DFT results

Formula; Space group; Theory; Result
HoCuAsF; P4/nmm; r2SCAN; "mass density 8.78 g/cm^3; energy relative to competing phases 49 meV/atom; electronic DOS g(E_F) 0.01 per eV per atom"
Cu₂NbCl₇; P1; r²SCAN+D4; net spin moment 0.00 Bohr magnetons per atom
Y₂SiCl₂; P3̄m1; Boltzmann transport at a constant relaxation time (r²SCAN's bands fitted to HSE06's, with spin-orbit coupling); "thermopower at 600 K for electron doping of 10²⁰ cm⁻³ within the constant scattering time approximation -204 μV/K; transport effective mass of holes for p = 10²⁰ cm⁻³ at 600 K 1.06 m₀; CRTA Seebeck coefficient α at a p-type carrier density of 10²⁰ cm⁻³ and 600 K 255 μV/K; n-type power factor anisotropy at 600 K (best-axis peak over worst-axis value at the same doping) 16.5; p-type power factor anisotropy at 600 K (best-axis peak over worst-axis value at the same doping) 681.4; N_v*K* for electrons (n = 10²⁰ cm⁻³, T = 600 K) 5.8"
cubic PdSe₂; -; r2SCAN; formation energy -0.28 eV per atom
Ba₂In₁₃BiTe₂; Cmcm; r2SCAN; formation energy -0.44 eV per atom
NiGeS; P2₁3; r2SCAN; formation energy -0.40 eV per atom
PdPtCl₆; P1̄; r²SCAN+rVV10; V/N 21.9 Å³/atom
Cs₂PdCl₅; P4/mmm; r²SCAN+rVV10, for the best-conducting or the mean polarisation; ħω at interband Im ε = 1 (best-conducting or mean polarization) 2.46 eV
Mn4Se3S; Pm-3m; HSE06; calculated energy gap 2.66 eV
inverse trirutile Cr2WO6; P42/mnm; r²SCAN+U; formation energy -2.32 eV per atom
LiCuPdO₂; Cmcm; r2SCAN; "mass density 6.90 g/cm^3; energy relative to competing phases 23 meV/atom; cohesive energy of the solid 4.09 eV per atom; electronic DOS g(E_F) 0.30 per eV per atom"
Hg₂BOF₃; Pnma; HSE06; calculated smallest direct band-gap energy E_g,dir 3.25 eV